Relaxed structures from a DFT study of an adlayer of Cp on Al/Cu-terminated θ-CuAl2(101)

They can include metastable forms and reference structures, such as a clean host or a free molecule. Learned potentials proposed many of the starting structures, and made any amorphous part.

A slab (Al64C40Cu32H40), relaxed in rev-vdW-DF2 with the first 40 atoms held:
176
Lattice="14.366 0 0 -5.9777 13.0633 0 0 0 25" pbc="T T F"
Al 4.841 0.175 6
Al 9.481 1.808 6
Al -0.245 3.441 6
Al 4.395 5.074 6
Al 9.035 6.707 6
Al -0.691 8.339 6
Al 3.949 9.972 6
Al 8.589 11.605 6
Cu 0.677 1.055 6.348
Cu 5.317 2.688 6.348
Cu 9.958 4.321 6.348
Cu 0.232 5.954 6.348
Cu 4.872 7.587 6.348
Cu 9.512 9.22 6.348
Cu -0.214 10.852 6.348
Cu 4.426 12.485 6.348
Al 12.49 0.901 6.696
Al 2.764 2.534 6.696
Al 7.404 4.167 6.696
Al -2.322 5.8 6.696
Al 2.318 7.433 6.696
Al 6.958 9.066 6.696
Al -2.768 10.699 6.696
Al 1.872 12.332 6.696
Al 7.045 1.556 7.896
Al 11.685 3.189 7.896
Al 1.959 4.822 7.896
Al 6.599 6.455 7.896
Al -3.127 8.088 7.896
Al 1.513 9.721 7.896
Al 6.153 11.353 7.896
Al -3.573 12.986 7.896
Cu 4.492 1.402 8.244
Cu 9.132 3.035 8.244
Cu -0.594 4.668 8.244
Cu 4.046 6.301 8.244
Cu 8.686 7.934 8.244
Cu -1.04 9.567 8.244
Cu 3.6 11.2 8.244
Cu 8.24 12.833 8.244
Al 10.006 0.658 8.626
Al 0.324 2.288 8.592
Al 4.897 3.915 8.576
Al 9.571 5.563 8.597
Al -0.12 7.188 8.603
Al 4.456 8.823 8.581
Al 9.101 10.446 8.573
Al -0.595 12.086 8.6
Al 7.366 4.15 9.6
Al 6.918 9.054 9.627
Al -2.797 10.651 9.609
Al 12.492 0.861 9.662
Al -2.34 5.799 9.688
Al 1.841 12.341 9.72
Al 2.775 2.482 9.797
Al 2.326 7.422 9.771
Cu 3.603 0.112 10.199
Cu 8.226 1.756 10.209
Cu -1.497 3.428 10.162
Cu 3.154 5.019 10.19
Cu 7.788 6.721 10.156
Cu -1.918 8.296 10.167
Cu 2.719 9.93 10.223
Cu 7.347 11.556 10.157
Al 5.689 1.53 10.496
Al 10.319 3.186 10.476
Al 0.638 4.723 10.456
Al 5.21 6.531 10.512
Al 9.925 8.068 10.47
Al 0.178 9.671 10.48
Al 4.798 11.327 10.498
Al -4.914 12.862 10.451
Al 0.194 2.152 11.468
Al 4.915 3.881 11.514
Al 9.505 5.501 11.521
Al -0.232 7.049 11.522
Al 9.916 0.591 11.636
Al 4.463 8.818 11.636
Al 9.058 10.293 11.583
Al -0.658 11.973 11.56
Cu 12.011 1.93 11.829
Cu 6.933 5.253 11.786
Cu 6.565 10.098 11.896
Cu -3.214 11.631 11.857
Cu 2.367 3.522 12.028
Cu -2.768 6.862 11.957
Cu 1.853 8.474 12.038
Cu 7.344 0.427 12.14
Al 1.897 11.116 12.221
Al 7.51 2.992 12.264
Al 12.034 4.515 12.345
Al 2.188 6.048 12.293
Al 6.427 12.648 12.304
Al 2.505 1.09 12.388
Al 7.104 7.826 12.415
Al -2.6 9.415 12.385
H 14.048 0.117 13.851
H 5.557 1.765 13.943
H 6.061 6.322 14.032
H -2.81 7.151 14.044
H -3.947 12.329 13.999
H 11.154 2.953 14.114
H 1.212 3.541 14.096
C 2.13 4.124 14.111
H 4.196 7.917 14.077
C -2.749 8.249 14.133
C 3.624 8.84 14.081
C 6.621 1.821 14.151
H 8.595 5.43 14.193
C 2.197 8.917 14.176
C 4.158 10.14 14.181
H 5.214 10.403 14.183
C 7.216 12.579 14.214
C 2.485 0.229 14.315
C 11.883 3.757 14.292
C 6.92 6.961 14.321
H -0.51 8.509 14.307
C 1.865 10.307 14.323
C 3.095 11.044 14.322
H -1.309 12.676 14.25
C 7.358 3.036 14.426
C 2.106 5.563 14.407
H -0.582 2.547 14.476
H 3.703 2.596 14.506
C 3.394 3.637 14.517
H 6.902 4.017 14.535
H 1.548 8.109 14.503
C -1.502 8.892 14.539
H 8.307 10.61 14.524
H 3.211 12.109 14.47
C 7.44 0.733 14.555
H 0.885 10.669 14.636
H 1.163 6.057 14.661
H 9.497 8.77 14.675
H 1.102 12.78 14.679
C 3.872 0.111 14.802
C -1.143 3.43 14.777
C 8.126 6.23 14.762
C -3.813 9.017 14.751
C 7.561 11.317 14.881
H 11.804 1.157 14.958
C 8.601 2.653 15.014
H 10.513 5.425 14.981
C 12.235 0.173 15.116
C 8.651 1.265 15.086
C 4.131 4.697 15.09
C 11.473 4.928 15.07
C 3.344 5.844 15.077
C 1.764 0.879 15.428
H 9.36 3.343 15.374
C 6.64 7.892 15.43
C -1.827 9.976 15.351
H 9.479 0.693 15.501
H 0.693 1.065 15.464
H 5.123 4.617 15.533
H 5.8 8.577 15.477
C -3.243 10.054 15.478
H 3.609 6.785 15.55
C -0.77 4.37 15.711
H -1.125 10.671 15.809
C -1.849 5.304 15.883
C 3.963 0.679 16.046
C 8.528 6.718 15.977
H -3.784 10.823 16.029
C 6.83 11.223 16.039
H 0.177 4.397 16.247
C 6.014 12.4 16.176
C 2.653 1.143 16.436
C 7.607 7.746 16.388
H -1.835 6.173 16.541
H 9.402 6.403 16.547
H 4.87 0.773 16.643
H 6.858 10.397 16.745
H 5.325 12.593 16.999
H 7.683 8.31 17.318
H 2.416 1.629 17.382

A slab (Al64C45Cu32H45), relaxed in rev-vdW-DF2 with the first 40 atoms held:
186
Lattice="14.366 0 0 -5.9777 13.0633 0 0 0 25" pbc="T T F"
Al 4.841 0.175 6
Al 9.481 1.808 6
Al -0.245 3.441 6
Al 4.395 5.074 6
Al 9.035 6.707 6
Al -0.691 8.339 6
Al 3.949 9.972 6
Al 8.589 11.605 6
Cu 0.677 1.055 6.348
Cu 5.317 2.688 6.348
Cu 9.958 4.321 6.348
Cu 0.232 5.954 6.348
Cu 4.872 7.587 6.348
Cu 9.512 9.22 6.348
Cu -0.214 10.852 6.348
Cu 4.426 12.485 6.348
Al 12.49 0.901 6.696
Al 2.764 2.534 6.696
Al 7.404 4.167 6.696
Al -2.322 5.8 6.696
Al 2.318 7.433 6.696
Al 6.958 9.066 6.696
Al -2.768 10.699 6.696
Al 1.872 12.332 6.696
Al 7.045 1.556 7.896
Al 11.685 3.189 7.896
Al 1.959 4.822 7.896
Al 6.599 6.455 7.896
Al -3.127 8.088 7.896
Al 1.513 9.721 7.896
Al 6.153 11.353 7.896
Al -3.573 12.986 7.896
Cu 4.492 1.402 8.244
Cu 9.132 3.035 8.244
Cu -0.594 4.668 8.244
Cu 4.046 6.301 8.244
Cu 8.686 7.934 8.244
Cu -1.04 9.567 8.244
Cu 3.6 11.2 8.244
Cu 8.24 12.833 8.244
Al 10.021 0.656 8.64
Al 0.325 2.276 8.619
Al 4.907 3.912 8.559
Al 9.555 5.552 8.602
Al -0.144 7.194 8.58
Al 4.458 8.829 8.588
Al 9.121 10.452 8.577
Al -0.597 12.084 8.597
Al 7.362 4.142 9.602
Al 6.922 9.057 9.646
Al -2.778 10.635 9.645
Al 12.496 0.89 9.728
Al -2.341 5.74 9.692
Al 1.839 12.355 9.74
Al 2.777 2.483 9.8
Al 2.308 7.414 9.764
Cu 3.597 0.119 10.195
Cu 8.246 1.763 10.177
Cu -1.469 3.412 10.17
Cu 3.173 5 10.16
Cu 7.777 6.716 10.163
Cu -1.943 8.261 10.199
Cu 2.695 9.949 10.227
Cu 7.338 11.564 10.153
Al 5.712 1.535 10.45
Al 10.369 3.218 10.485
Al 0.683 4.694 10.478
Al 5.208 6.499 10.51
Al 9.918 8.006 10.472
Al 0.149 9.665 10.49
Al 4.784 11.366 10.51
Al -4.933 12.914 10.456
Al 4.943 3.861 11.478
Al -0.178 7.037 11.455
Al 9.031 10.289 11.528
Al -0.662 11.986 11.522
Al 0.165 2.178 11.594
Al 9.503 5.467 11.55
Al 4.425 8.819 11.605
Al 9.938 0.65 11.664
Cu 6.961 5.225 11.803
Cu -2.739 6.671 11.932
Cu 6.522 10.118 11.906
Cu -3.227 11.639 11.859
Cu 12.026 2.052 11.954
Cu 1.839 8.471 12.025
Cu 7.336 0.459 12.11
Cu 2.426 3.511 12.055
Al 1.851 11.127 12.244
Al 7.587 2.969 12.297
Al 2.383 6.07 12.284
Al 6.457 12.724 12.295
Al 2.531 1.088 12.399
Al 6.958 7.798 12.392
Al -2.876 9.331 12.359
Al 11.998 4.463 13.118
H -0.01 4.634 13.313
H 5.416 1.479 13.516
H 8.426 12.55 13.611
H 9.633 3.868 13.67
C 6.414 1.577 13.935
H 5.77 6.441 13.959
H -3.915 12.224 13.997
C 2.53 4.105 14.13
H -0.778 7.079 14.1
H -2.872 7.354 14.127
H 3.953 7.966 14.071
C 3.366 8.878 14.085
C 7.451 12.343 14.081
H 1.625 3.496 14.188
C -0.638 4.823 14.206
C -2.997 8.441 14.225
C 1.938 8.933 14.185
C 3.881 10.184 14.185
H 4.928 10.473 14.158
C 2.511 0.138 14.279
H 6.396 3.802 14.299
C 6.65 7.022 14.301
C 1.587 10.312 14.349
C 2.807 11.075 14.349
H -1.324 12.497 14.341
C 6.959 2.874 14.37
C 10.471 3.851 14.382
H 8.165 5.329 14.402
C 2.451 5.564 14.368
H 9.122 8.533 14.432
H 7.667 10.109 14.411
H 1.282 8.106 14.458
H 2.903 12.138 14.547
H 10.656 1.621 14.646
H 1.478 6.022 14.6
H 0.594 10.659 14.632
H 4.075 2.627 14.741
C 3.741 3.66 14.71
C -0.649 6.196 14.721
C 10.087 8.961 14.696
C 7.252 11.055 14.742
C 3.868 0.006 14.83
C 7.028 0.601 14.764
H 12.826 1.339 14.791
H 0.773 12.618 14.781
C 7.708 6.182 14.894
H -0.904 9.044 14.879
C -1.976 9.217 14.94
C 12.827 0.269 14.967
C 10.752 2.607 15.089
C 3.592 5.882 15.171
H 10.423 5.964 15.209
C 1.762 0.859 15.33
H 0.7 1.072 15.293
C 4.375 4.742 15.346
H 5.573 8.768 15.297
C 7.858 2.612 15.434
H -0.285 2.915 15.383
C -0.384 3.997 15.386
C 10.61 4.908 15.38
C 6.333 8 15.361
H 3.798 6.842 15.636
C -4.034 9.988 15.586
C 7.915 1.231 15.651
C -2.617 10.137 15.74
H 5.301 4.703 15.918
C 6.523 11.269 15.892
C 3.926 0.628 16.047
H 8.396 3.373 15.995
C 6.258 12.671 16.021
C -0.489 6.171 16.087
C 8.001 6.647 16.147
H -4.789 10.591 16.09
H 8.546 0.733 16.385
C 2.616 1.151 16.358
C 11.102 2.91 16.384
C 7.148 7.774 16.434
H -2.137 10.872 16.382
C -0.309 4.807 16.495
C 11.019 4.33 16.562
H 6.195 10.507 16.595
H 4.809 0.721 16.68
H 11.666 0.063 16.829
H 8.755 6.244 16.82
H -0.519 7.036 16.751
H 11.414 2.207 17.155
H 2.358 1.702 17.262
H 7.166 8.349 17.36
H -0.17 4.469 17.522
H 11.261 4.865 17.479

A slab (Al64C45Cu32H45), relaxed in rev-vdW-DF2 with the first 40 atoms held:
186
Lattice="14.366 0 0 -5.9777 13.0633 0 0 0 25" pbc="T T F"
Al 4.841 0.175 6
Al 9.481 1.808 6
Al -0.245 3.441 6
Al 4.395 5.074 6
Al 9.035 6.707 6
Al -0.691 8.339 6
Al 3.949 9.972 6
Al 8.589 11.605 6
Cu 0.677 1.055 6.348
Cu 5.317 2.688 6.348
Cu 9.958 4.321 6.348
Cu 0.232 5.954 6.348
Cu 4.872 7.587 6.348
Cu 9.512 9.22 6.348
Cu -0.214 10.852 6.348
Cu 4.426 12.485 6.348
Al 12.49 0.901 6.696
Al 2.764 2.534 6.696
Al 7.404 4.167 6.696
Al -2.322 5.8 6.696
Al 2.318 7.433 6.696
Al 6.958 9.066 6.696
Al -2.768 10.699 6.696
Al 1.872 12.332 6.696
Al 7.045 1.556 7.896
Al 11.685 3.189 7.896
Al 1.959 4.822 7.896
Al 6.599 6.455 7.896
Al -3.127 8.088 7.896
Al 1.513 9.721 7.896
Al 6.153 11.353 7.896
Al -3.573 12.986 7.896
Cu 4.492 1.402 8.244
Cu 9.132 3.035 8.244
Cu -0.594 4.668 8.244
Cu 4.046 6.301 8.244
Cu 8.686 7.934 8.244
Cu -1.04 9.567 8.244
Cu 3.6 11.2 8.244
Cu 8.24 12.833 8.244
Al 10.022 0.663 8.63
Al 0.322 2.275 8.612
Al 4.919 3.913 8.578
Al 9.554 5.556 8.601
Al -0.147 7.192 8.587
Al 4.472 8.83 8.58
Al 9.115 10.449 8.579
Al -0.607 12.082 8.586
Al 7.381 4.146 9.631
Al -2.783 10.636 9.638
Al 12.49 0.896 9.731
Al -2.341 5.739 9.698
Al 6.929 9.051 9.662
Al 1.853 12.328 9.651
Al 2.779 2.493 9.779
Al 2.317 7.412 9.762
Cu 7.342 11.572 10.149
Cu 3.601 0.117 10.174
Cu 8.248 1.812 10.191
Cu -1.477 3.403 10.153
Cu 3.183 5.013 10.176
Cu 7.777 6.692 10.188
Cu -1.952 8.265 10.208
Cu 2.707 9.928 10.21
Al 5.675 1.57 10.515
Al 10.372 3.235 10.488
Al 0.648 4.721 10.454
Al 5.245 6.454 10.523
Al 9.908 8.014 10.484
Al 0.147 9.661 10.484
Al 4.791 11.378 10.507
Al -4.935 12.919 10.453
Al -0.196 7.055 11.477
Al 9.035 10.305 11.532
Al -0.664 11.986 11.521
Al 9.976 0.657 11.624
Al 0.155 2.182 11.584
Al 4.901 3.886 11.595
Al 9.519 5.471 11.573
Al 4.454 8.801 11.557
Cu -3.227 11.651 11.847
Cu 7.4 0.347 11.88
Cu 7.01 5.152 11.866
Cu -2.743 6.681 11.945
Cu 6.515 10.157 11.913
Cu 12.021 2.085 11.979
Cu 2.337 3.542 11.992
Cu 1.851 8.478 12.028
Al 1.841 11.081 12.233
Al 2.585 1.126 12.32
Al 2.288 6.069 12.275
Al 6.522 12.76 12.301
Al 6.993 7.835 12.355
Al -2.864 9.348 12.375
Al 7.372 2.85 12.479
Al 11.911 4.496 13.215
H -0.103 4.669 13.353
H 8.537 12.547 13.629
H 9.514 3.846 13.785
H 5.939 6.44 13.928
H -3.643 12.303 13.967
C 2.388 4.131 14.053
H -0.861 7.121 14.114
H 3.752 7.962 14.087
C 3.227 8.908 14.102
H 4.893 10.401 14.124
C 7.545 12.387 14.079
H -1.041 12.827 14.148
C 2.723 0.256 14.212
H 5.88 2.38 14.23
H 1.478 3.555 14.197
H -2.923 7.47 14.235
C 1.811 9.064 14.207
C 3.831 10.181 14.174
H 6.983 0.017 14.285
H 3.935 2.549 14.297
C 3.676 3.604 14.322
C -0.7 4.868 14.264
C 6.741 7.121 14.277
C -2.999 8.563 14.287
C 2.823 11.143 14.332
C 6.956 2.27 14.447
C 2.44 5.569 14.369
H 8.436 5.625 14.352
H 1.1 8.275 14.449
H 7.625 10.139 14.373
C 1.552 10.469 14.355
C 10.381 3.836 14.459
H 9.13 8.756 14.455
H 2.988 12.205 14.491
C 4.117 0.232 14.691
H 10.623 1.609 14.698
H 1.551 6.103 14.724
C -0.698 6.254 14.748
C 10.105 9.168 14.701
H 0.598 10.901 14.658
C 7.233 11.098 14.692
C 7.322 0.895 14.828
H 12.974 1.398 14.792
C 4.492 4.63 14.842
C 3.739 5.797 14.917
C 7.898 6.422 14.856
H -0.89 9.134 14.917
C 12.928 0.325 14.952
C -1.955 9.347 14.955
C 10.747 2.597 15.131
H 5.511 4.515 15.193
C 1.973 0.901 15.312
H 0.894 1.031 15.331
H 10.408 5.953 15.283
C 6.311 8.051 15.337
H 5.458 8.716 15.281
C 10.598 4.896 15.439
H 4.087 6.712 15.387
H -0.279 2.99 15.475
C -0.389 4.072 15.453
C -3.985 10.244 15.522
C 7.451 3.095 15.561
H 7.38 4.176 15.64
C -2.565 10.349 15.68
C 6.452 11.329 15.806
C 4.183 0.833 15.92
C 8.001 0.918 16.017
H -4.721 10.904 15.979
C 6.261 12.736 15.956
C -0.474 6.263 16.105
C 8.142 6.916 16.11
C 2.853 1.243 16.302
H -2.06 11.113 16.267
C 11.204 2.906 16.393
C 7.157 7.926 16.404
H 5.089 0.989 16.507
C 8.069 2.283 16.474
C -0.265 4.909 16.537
H 6.039 10.572 16.468
H 8.399 0.055 16.553
C 11.115 4.321 16.581
H 11.637 0.139 16.733
H -0.476 7.143 16.749
H 8.94 6.608 16.782
H 11.589 2.209 17.134
H 2.598 1.757 17.23
H 7.109 8.496 17.331
H 8.541 2.615 17.396
H 11.43 4.859 17.474
H -0.073 4.597 17.563

A slab (Al64C45Cu32H45), relaxed in rev-vdW-DF2 with the first 40 atoms held:
186
Lattice="14.366 0 0 -5.9777 13.0633 0 0 0 25" pbc="T T F"
Al 4.841 0.175 6
Al 9.481 1.808 6
Al -0.245 3.441 6
Al 4.395 5.074 6
Al 9.035 6.707 6
Al -0.691 8.339 6
Al 3.949 9.972 6
Al 8.589 11.605 6
Cu 0.677 1.055 6.348
Cu 5.317 2.688 6.348
Cu 9.958 4.321 6.348
Cu 0.232 5.954 6.348
Cu 4.872 7.587 6.348
Cu 9.512 9.22 6.348
Cu -0.214 10.852 6.348
Cu 4.426 12.485 6.348
Al 12.49 0.901 6.696
Al 2.764 2.534 6.696
Al 7.404 4.167 6.696
Al -2.322 5.8 6.696
Al 2.318 7.433 6.696
Al 6.958 9.066 6.696
Al -2.768 10.699 6.696
Al 1.872 12.332 6.696
Al 7.045 1.556 7.896
Al 11.685 3.189 7.896
Al 1.959 4.822 7.896
Al 6.599 6.455 7.896
Al -3.127 8.088 7.896
Al 1.513 9.721 7.896
Al 6.153 11.353 7.896
Al -3.573 12.986 7.896
Cu 4.492 1.402 8.244
Cu 9.132 3.035 8.244
Cu -0.594 4.668 8.244
Cu 4.046 6.301 8.244
Cu 8.686 7.934 8.244
Cu -1.04 9.567 8.244
Cu 3.6 11.2 8.244
Cu 8.24 12.833 8.244
Al 10.021 0.657 8.64
Al 0.325 2.277 8.619
Al 4.908 3.912 8.559
Al 9.555 5.552 8.601
Al -0.144 7.194 8.58
Al 4.459 8.829 8.587
Al 9.121 10.452 8.578
Al -0.597 12.085 8.598
Al 7.363 4.143 9.603
Al 6.922 9.057 9.645
Al -2.778 10.636 9.646
Al 12.496 0.891 9.729
Al -2.341 5.741 9.691
Al 1.839 12.357 9.74
Al 2.778 2.485 9.8
Al 2.308 7.415 9.763
Cu 3.597 0.121 10.195
Cu 8.246 1.765 10.178
Cu -1.469 3.413 10.17
Cu 3.172 5.002 10.16
Cu 7.777 6.717 10.164
Cu -1.943 8.262 10.199
Cu 2.695 9.951 10.227
Cu 7.339 11.566 10.153
Al 5.711 1.536 10.45
Al 10.369 3.219 10.484
Al 0.682 4.697 10.478
Al 5.208 6.501 10.511
Al 9.917 8.008 10.472
Al 0.148 9.667 10.49
Al 4.784 11.368 10.51
Al -4.934 12.917 10.456
Al 4.942 3.863 11.477
Al 9.504 5.469 11.549
Al -0.177 7.039 11.456
Al 9.031 10.291 11.529
Al -0.663 11.988 11.524
Al 0.166 2.181 11.595
Al 4.425 8.82 11.605
Al 9.938 0.652 11.664
Cu 6.961 5.226 11.805
Cu -2.739 6.673 11.93
Cu 6.522 10.119 11.904
Cu -3.227 11.642 11.86
Cu 12.025 2.054 11.955
Cu 1.84 8.474 12.024
Cu 7.337 0.46 12.11
Cu 2.425 3.515 12.055
Al 1.849 11.129 12.244
Al 7.573 2.967 12.299
Al 2.383 6.074 12.284
Al 6.458 12.726 12.296
Al 2.534 1.093 12.397
Al 6.958 7.8 12.395
Al -2.876 9.333 12.359
Al 11.999 4.468 13.12
H -0.01 4.636 13.32
H 5.411 1.487 13.518
H 8.425 12.557 13.611
H 9.632 3.863 13.662
C 6.41 1.587 13.936
H 5.767 6.448 13.964
H -3.914 12.233 13.998
C 2.529 4.114 14.131
H -0.781 7.084 14.091
H -2.876 7.366 14.133
H 3.959 7.971 14.069
C 3.373 8.884 14.083
C 7.452 12.349 14.083
H 1.626 3.501 14.186
C -0.639 4.829 14.211
C -2.995 8.454 14.23
C 1.946 8.939 14.184
C 3.889 10.189 14.184
H 4.936 10.478 14.157
C 2.511 0.148 14.278
H 6.393 3.812 14.305
C 6.647 7.03 14.306
C 1.595 10.318 14.35
C 2.815 11.08 14.35
C 6.952 2.882 14.377
C 10.468 3.849 14.377
H 8.164 5.338 14.401
C 2.447 5.572 14.369
H 9.126 8.556 14.445
H 7.67 10.116 14.414
H -1.325 12.506 14.354
H 1.29 8.113 14.458
H 2.912 12.144 14.547
H 1.473 6.029 14.598
H 0.603 10.665 14.637
H 10.658 1.621 14.651
H 4.077 2.64 14.744
C 3.741 3.672 14.713
C -0.652 6.206 14.717
C 10.094 8.98 14.706
C 7.257 11.062 14.748
C 3.865 0.017 14.836
C 7.031 0.606 14.755
H 12.829 1.347 14.793
H 0.777 12.623 14.768
C 7.709 6.191 14.895
H -0.896 9.046 14.876
C -1.967 9.225 14.94
C 12.833 0.276 14.972
C 10.752 2.61 15.09
C 3.584 5.893 15.174
H 10.416 5.967 15.193
C 1.757 0.874 15.322
H 0.695 1.089 15.278
H 5.572 8.774 15.305
C 7.856 2.616 15.436
H -0.284 2.929 15.4
C -0.385 4.011 15.395
C 4.371 4.755 15.35
C 10.605 4.912 15.369
C 6.333 8.008 15.366
C 7.918 1.234 15.643
H 3.787 6.854 15.639
C -4.019 10.007 15.593
C -2.6 10.149 15.742
H 5.296 4.718 15.924
C 6.536 11.278 15.902
H 8.394 3.375 15.999
C 6.271 12.68 16.031
C 3.917 0.643 16.053
C -0.494 6.189 16.084
C 8.006 6.658 16.146
H -4.769 10.613 16.101
H 8.553 0.733 16.373
C 2.605 1.169 16.354
C 11.101 2.92 16.384
C 7.153 7.783 16.436
H -2.114 10.881 16.382
C -0.313 4.828 16.5
C 11.016 4.34 16.554
H 6.213 10.517 16.608
H 4.796 0.737 16.69
H -0.526 7.058 16.742
H 11.685 0.074 16.842
H 8.764 6.256 16.816
H 11.415 2.221 17.158
H 2.343 1.724 17.254
H 7.174 8.359 17.361
H -0.174 4.496 17.529
H 11.258 4.881 17.468

A slab (Al64C45Cu32H45), relaxed in rev-vdW-DF2 with the first 40 atoms held:
186
Lattice="14.366 0 0 -5.9777 13.0633 0 0 0 25" pbc="T T F"
Al 4.841 0.175 6
Al 9.481 1.808 6
Al -0.245 3.441 6
Al 4.395 5.074 6
Al 9.035 6.707 6
Al -0.691 8.339 6
Al 3.949 9.972 6
Al 8.589 11.605 6
Cu 0.677 1.055 6.348
Cu 5.317 2.688 6.348
Cu 9.958 4.321 6.348
Cu 0.232 5.954 6.348
Cu 4.872 7.587 6.348
Cu 9.512 9.22 6.348
Cu -0.214 10.852 6.348
Cu 4.426 12.485 6.348
Al 12.49 0.901 6.696
Al 2.764 2.534 6.696
Al 7.404 4.167 6.696
Al -2.322 5.8 6.696
Al 2.318 7.433 6.696
Al 6.958 9.066 6.696
Al -2.768 10.699 6.696
Al 1.872 12.332 6.696
Al 7.045 1.556 7.896
Al 11.685 3.189 7.896
Al 1.959 4.822 7.896
Al 6.599 6.455 7.896
Al -3.127 8.088 7.896
Al 1.513 9.721 7.896
Al 6.153 11.353 7.896
Al -3.573 12.986 7.896
Cu 4.492 1.402 8.244
Cu 9.132 3.035 8.244
Cu -0.594 4.668 8.244
Cu 4.046 6.301 8.244
Cu 8.686 7.934 8.244
Cu -1.04 9.567 8.244
Cu 3.6 11.2 8.244
Cu 8.24 12.833 8.244
Al 9.995 0.657 8.598
Al 0.331 2.273 8.611
Al 4.935 3.915 8.592
Al 9.572 5.546 8.613
Al -0.158 7.185 8.605
Al 4.479 8.831 8.568
Al 9.094 10.45 8.587
Al -0.585 12.083 8.61
Al 7.407 4.148 9.638
Al -2.795 10.631 9.64
Al 12.454 0.92 9.706
Al -2.332 5.733 9.734
Al 2.32 7.417 9.745
Al 6.898 9.089 9.716
Al 1.884 12.316 9.723
Al 2.776 2.502 9.769
Cu -1.476 3.384 10.114
Cu 3.573 0.111 10.164
Cu 8.222 1.779 10.165
Cu 3.198 4.995 10.196
Cu 7.81 6.702 10.156
Cu -1.953 8.263 10.247
Cu 2.706 9.921 10.179
Cu 7.309 11.577 10.168
Al 5.604 1.593 10.542
Al 10.365 3.234 10.475
Al 0.618 4.746 10.459
Al 5.281 6.421 10.499
Al 9.928 8.008 10.497
Al 0.153 9.62 10.49
Al 4.781 11.393 10.52
Al -4.986 12.939 10.466
Al 4.551 8.769 11.419
Al 10.009 0.678 11.541
Al 9.013 10.321 11.539
Al 0.084 2.204 11.64
Al 9.555 5.457 11.61
Al -0.179 7.074 11.551
Al -0.757 11.973 11.565
Al 4.861 3.935 11.769
Cu 7.026 5.207 11.841
Cu -3.284 11.662 11.849
Cu 7.315 0.338 11.919
Cu 11.977 2.177 12.025
Cu 2.27 3.553 11.988
Cu -2.709 6.648 12.006
Cu 1.92 8.471 12.063
Cu 6.437 10.286 12.106
Al 2.338 6.108 12.235
Al 1.655 11.024 12.201
Al 2.553 1.154 12.268
Al 7.337 2.877 12.259
Al 7.349 7.998 12.259
Al 6.596 12.892 12.287
Al -2.839 9.384 12.411
H -0.013 4.613 13.291
Al 11.934 4.444 13.456
H 6.433 6.435 13.636
H 9.12 2.562 13.697
H 3.648 8.732 13.888
H -3.518 12.335 13.887
H 3.195 11.258 13.989
H 8.42 12.261 13.984
C 8.113 2.346 14.095
C 4.033 3.647 14.136
C 2.635 3.94 14.085
C 7.062 7.214 14.131
C 2.347 10.56 14.093
H 8.396 0.101 14.22
C 2.689 0.336 14.154
H 4.459 2.647 14.21
C -0.554 4.798 14.234
H -0.698 7.055 14.209
H -3.183 7.454 14.214
C 2.691 9.132 14.223
C 7.346 12.184 14.175
C 2.502 5.371 14.271
C -3.144 8.547 14.299
H 7.212 9.949 14.336
C 6.673 10.894 14.301
H 4.948 0.122 14.398
H 1.855 3.237 14.372
C 4.732 4.851 14.385
H 9.014 6.085 14.391
H 9.709 4.334 14.481
C 3.81 5.899 14.468
H -0.904 8.937 14.488
C 7.914 0.989 14.622
H 5.797 4.912 14.57
H 1.573 5.843 14.61
H 4.053 6.929 14.695
C -1.923 9.262 14.675
C 3.999 0.444 14.829
C -0.566 6.148 14.792
H 9.082 9.035 14.789
C -4.238 9.321 14.845
C 12.528 0.076 14.88
C 8.214 6.651 14.859
H 0.65 0.911 15
H 12.735 1.141 14.977
C 10.639 4.154 15.033
H 5.362 8.449 14.994
C 1.725 0.868 15.142
H 10.582 1.889 15.079
C 7.554 3.234 15.106
H 7.618 4.32 15.092
C 1.33 10.801 15.096
C 5.498 11.125 15.056
C 6.296 7.926 15.168
H 0.809 11.743 15.235
H -0.223 2.841 15.325
C 1.922 8.603 15.262
C -0.311 3.924 15.375
C -2.296 10.387 15.4
H 4.791 10.366 15.379
C 5.411 12.486 15.379
C -3.715 10.419 15.509
C 10.763 2.81 15.622
H 1.961 7.587 15.645
C 7.229 1.087 15.813
C 1.076 9.621 15.772
H -1.621 11.139 15.799
H 4.596 12.958 15.927
H -4.289 11.192 16.02
C 3.813 1.001 16.065
C 6.993 2.472 16.101
H 10.872 6.157 16.093
C 10.887 5.071 16.156
C -0.401 6.069 16.158
C 8.138 7.021 16.173
C 2.407 1.27 16.255
C 6.946 7.813 16.364
H 6.95 0.265 16.471
C -0.24 4.691 16.517
H 0.332 9.485 16.555
H 4.591 1.226 16.79
C 11.098 2.93 16.943
H 8.861 6.777 16.948
H -0.44 6.905 16.857
H 6.487 2.859 16.985
H 1.969 1.73 17.14
C 11.168 4.33 17.275
H 6.629 8.255 17.308
H -0.125 4.314 17.532
H 11.284 2.108 17.635
H 11.425 4.732 18.255
